PBEsol on rescaled r²SCAN geometries predicts that a suspended (0001)-oriented film, 1.28 nm in thickness, of WC [P-6m2] (9 atomic planes, W termination on each side, ordered Cl adsorption on the top surface at 6.8 atoms nm⁻²) has a density of states at the Fermi level (per atom of the conductor) of 0.248 states/(eV atom).
PBEsol on rescaled r²SCAN geometries gives a suspended (0001)-oriented film, 1.3 nm in thickness, of TaN [P-6m2] (9 atomic planes, Ta termination on each side, ordered F adsorption on the top surface at 6.7 atoms nm⁻²) (remark: a slightly lower magnetic state may exist) a density of states at the Fermi level (per atom of the conductor) of 0.205 states/(eV atom).